{"compound": "amorphous HfO2 between TiN(001) electrodes with 5.2 more O per nm²", "system": "Hf atom (bonded to 7 O at 2.06 to 2.34 Å and 1 N at 2.75 Å; bonded to the added N; 3.4 Å into the amorphous HfO2 from the electrode's outer plane) at N on O's site (2.1 Å into the amorphous HfO2 from the electrode's outer plane) in a stack", "method": "LAK ΔSCF on r2SCAN geometries", "remark": "atoms' shifts narrowly missed their lab check; one small model of the interface; the stack has a lower, rebuilt form; the shift's zero is unsure by a few tenths of an eV; the frozen core made Hf's shifts 21% too large in test molecules", "Hf 4f binding energy minus its average over sites 3 to 5.5 Å from the metal in amorphous HfO2 without the defect [eV]": 0.54}
{"compound": "monoclinic hafnium(IV) oxide", "system": "pair made of Sn incorporated on the Hf sublattice and interstitial H, charge +1, atom: Hf with 7 O at 2.07 to 2.20 Å and 1 H at 2.39 Å, 2.4 Å from the defect", "method": "HSE06 ΔSCF on r2SCAN geometries", "remark": "such values missed their lab check, which had only other elements; the frozen core may make Hf's shifts 10 to 20% too large", "Hf 4f core-level shift relative to the perfect crystal [eV]": 0.37}
{"compound": "zircon-type hafnium(IV) silicate", "system": "pair made of N incorporated on the O sublattice and an O vacancy, charge -1, atom: Hf with 1 N at 2.11 Å and 6 O at 2.14 to 2.29 Å, 2.1 Å from the defect", "method": "PBEsol ΔSCF on r2SCAN geometries", "remark": "such values missed their lab check, which had only other elements; the frozen core may make Hf's shifts 10 to 20% too large", "Hf 4f core-level shift relative to the perfect crystal [eV]": -0.90}
{"compound": "ordered Hf0.5Zr0.5O2", "space_group": "Pc", "system": "oxygen divacancy, polar orthorhombic phase, Hf and Zr in alternate (001) planes, charge +2, on the O site with 2 Hf at 2.04 to 2.13 Å and 1 Zr at 2.17 Å and the O site with 2 Hf at 2.12 to 2.24 Å and 2 Zr at 2.15 to 2.26 Å, atom: Hf with 6 O at 2.05 to 2.72 Å, 1.9 Å from the defect", "method": "PBEsol ΔSCF on r2SCAN geometries", "remark": "such values missed their lab check, which had only other elements; the frozen core may make Hf's shifts 10 to 20% too large", "Hf 4f core-level shift relative to the perfect crystal [eV]": 0.14}